{"compound": "Si-N cleavage reaction in the SiN_x wet etch by aqueous H3PO4 (model cluster SiF3-N(SiH3)2)", "system": "6 additional explicit H₂O, etchant at 1 mol L⁻¹, associative reaction path", "method": "ωB97M-V/SMD//B3LYP-D4", "remark": "this method missed its lab check", "Gibbs energy of the reactant complex relative to the separated reactants (25 °C) [kJ/mol]": 25.4, "Gibbs energy of the first transition state relative to the separated reactants (Si-O forms and H transfer, 25 °C) [kJ/mol]": 30.3, "Gibbs energy of the first intermediate relative to the separated reactants (adduct, 25 °C) [kJ/mol]": 4.0, "Gibbs energy of the second transition state relative to the separated reactants (H transfer, 25 °C) [kJ/mol]": 36.7, "Gibbs energy of the second intermediate relative to the separated reactants (adduct, 25 °C) [kJ/mol]": 11.6, "Gibbs energy of the third transition state relative to the separated reactants (Si-N breaks, 25 °C) [kJ/mol]": 31.3}
{"compound": "alpha-quartz GeO2", "system": "F_O-Al_Ge complex, charge +1, spin 1/2, about C1 symmetry, nucleus: Ge with 4 O at 1.72 to 1.84 Å, 1.84 Å from the atom with the most spin", "method": "PBEsol on HSE06 geometries", "remark": "HSE06, which gave the structure, may spread the hole too far", "quadrupole coupling eQVzz/h of ⁷³Ge [MHz]": -37.9, "net spin on the atom (in its Voronoi cell) [electrons]": -0.006}
{"compound": "bare Mo(110)", "system": "band of the up-and-down vibration of H bonded to three Mo (mixed with the in-plane vibration of H bonded to three Mo; one mode per cell) at the reacting site after the step NH2* → NH* + H* (earlier: NH2 is adsorbed alone), 1.1 nm² cell", "method": "rev-vdW-DF2", "remark": "such values missed their lab check in r2SCAN+rVV10; the product may have lower forms", "harmonic wavenumber [cm-1]": 1188}
{"compound": "fluorinated monoclinic HfO2(-111), with 18.3 F per nm²", "system": "C atom (bonded to 2 C and F; one of 2 alike) of intact adsorbed hexafluorobutadiene, coverage 0.76 per nm²", "method": "PBEsol ΔSCF on r2SCAN+rVV10 geometries", "remark": "not checked against measurements; the surface is metastable, as it has a lower form", "core-level C 1s binding-energy shift (relative to C bonded to 2 C and F in gaseous C4F6) [eV]": -0.60}
{"compound": "4H-CSi", "space_group": "#186", "system": "Au_Si, 4H polytype, charge -1, spin 1, on the hexagonal site of Si, about Cs symmetry, nucleus: C with 4 Si at 1.87 to 1.89 Å, 4.78 Å from the atom with the most spin, mean of 4 alike", "method": "DD-PBE0 on HSE06 geometries", "remark": "the ground state is unsure", "isotropic ¹³C hyperfine coupling a [MHz]": 7.19, "axial ¹³C hyperfine coupling b (A∥ = a + 2b) [MHz]": 2.27, "net spin on the atom (in its Voronoi cell) [electrons]": 0.040}
{"compound": "low-cristobalite SiO2(101) with 4.9 single silanol groups per square nanometre", "system": "reaction O-Y(MeCp)2* + O3 → O-Y(MeCp)(MeCpO3)* (oxidant's insertion; following O-H* + Y(MeCp)3 → O-Y(MeCp)2* + MeCpH; the grafted Y is bonded to one O and one OH of the surface), surface supercell of 1.63 nm²", "method": "HSE06-D3(BJ)//r2SCAN+rVV10", "remark": "not checked against measurements", "reaction energy (from the separated reactants to the product) [eV]": -1.25}
{"compound": "gaseous B(OMe)", "system": "name: methoxoboron", "method": "binary-encounter-Bethe (BEB) theory on Hartree-Fock orbitals with an ωB97M-V threshold", "remark": "this method missed its lab check", "peak total electron-impact ionization cross section [Å²]": 5.93}
{"compound": "free-standing (001) slab of polar orthorhombic (Pca21) ZrO2 with 6 cation layers", "system": "polar axis c, 1×2 cell, with 2 × (OH⁻ added on the positive face and H⁺ added on the negative face), doped with 1 N for O and 1 F for O per 53 Å² cell, dopants in the outermost cation layer at the polarization's negative face", "method": "r2SCAN+rVV10", "remark": "not checked against measurements", "solution energy (taking up HF and NH3 and giving off H2O) [eV per N]": 0.154}
{"compound": "zinc-blende GeSi", "space_group": "#216", "system": "Cr_Ge, ordered structure, charge state -1, 3 unpaired electrons", "method": "DFT-r2SCAN", "remark": "rough, as its electronic state depends on the k-points", "on-site force constant of Cr (softest direction) [eV/Å²]": 9.7, "on-site force constant of Cr (intermediate direction) [eV/Å²]": 9.7, "on-site force constant of Cr (stiffest direction) [eV/Å²]": 13.4}
{"compound": "vitreous La2Si2O7", "system": "one He atom, at one cell's bottleneck, in a ring of 4 La and 4 O atoms, centred 1.65 Å from the nearest atom of the undisturbed glass, closest contact He to O 2.08 Å, at the transition state", "method": "r2SCAN+rVV10", "remark": "a learned potential made the glass; bonds of the glass change", "Bader charge of He [e]": -0.03, "largest displacement of an atom of the glass [Å]": 0.67, "strain energy of the glass [eV]": 0.32}
{"compound": "diamond cubic Si", "space_group": "Fd-3m", "system": "Zn on Si's site next to interstitial O, net spin 1 μB at charge -1 and 0 μB at charge -2", "method": "DD-r2SCAN", "remark": "the pair isn't bound at some charges", "transition level above valence band (-1/-2) [eV]": 0.94, "transition level below conduction band (-1/-2) [eV]": 0.20}
{"compound": "V_O in a-In-Si-O (In:Si = 14:1)", "system": "site-averaged", "method": "r2SCAN + transition-state theory", "remark": "a learned potential made the glass; not checked against measurements; leaves out hops that are too fast for the theory, which lowers the mean", "log10 of the lowest-barrier hop's rate per second (charge +2, the vacancy moves, at 100 °C)": 4.3, "log10 of the lowest-barrier hop's rate per second (charge +2, the vacancy moves, at 250 °C)": 6.7, "log10 of the lowest-barrier hop's rate per second (charge +2, the vacancy moves, at 400 °C)": 8.0}
{"compound": "protonolysis reaction SiH2I2(g) + HN(CH3)2(g) → SiHI2N(CH3)2(g) + H2(g)", "method": "ωB97M-V//ωB97X-D3(BJ)", "Eckart tunneling factor at the highest transition state (100 °C)": 7.2, "Eckart tunneling factor at the highest transition state (200 °C)": 2.9, "Eckart tunneling factor at the highest transition state (300 °C)": 2, "Eckart tunneling factor at the highest transition state (400 °C)": 1.6}
{"compound": "a-InGaZnO (In:Ga:Zn = 2:1:3)", "system": "O atom (bonded to 2 In, 1 Ga and 1 Zn; 2.62 Å from the defect) at interstitial H (charge -1; as a hydroxyl; nearest metals Zn at 2.6 Å, Zn at 2.6 Å, In at 2.6 Å, In at 2.8 Å and In at 2.8 Å)", "method": "LAK on r2SCAN geometries", "remark": "such values missed their lab check; a learned potential made the glass; it may ionize in a larger cell; metals trap two of the electrons, and in HSE06 such forms are almost never as stable as charge +1; includes a lasting rearrangement of the glass", "quadrupole coupling C_Q of ¹⁷O [MHz]": -3.31}
{"compound": "Co(0001) (clean surface)", "system": "C atom (in CH2O; bonded to 2 H and O, and to Co of the surface) of the adsorbed product of the step OMe* → H2C=O* + H* (earlier: OMe is adsorbed alone), adsorbate coverage of 1.19 per nm²", "method": "r2SCAN on r2SCAN+rVV10 geometries", "remark": "the product may have lower forms", "Bader charge of C (ground state) [e]": 0.37, "Bader charge of C (with the core hole, counting its charge) [e]": -0.55, "adsorbate's gain of Bader electrons with the core hole (which overstates the charge transfer)": 0.89}
{"compound": "amorphous Si3N4 with 4.3 NH2 and 4.3 NH per nm²", "system": "reaction N-H* + Hf(NMe2)4 → N-Hf(NMe2)3* + HNMe2 (first ligand exchange), surface supercell of 1.16 nm²", "method": "r2SCAN+rVV10", "remark": "this method missed its lab check on barriers; its edge-sharing tetrahedra may be unusually reactive; one patch of a glass that a learned potential made; the path ends above the lowest product, and the step's own rise may be far lower", "overall barrier (largest rise from any state to a later one, desorption included) [eV]": 0.70}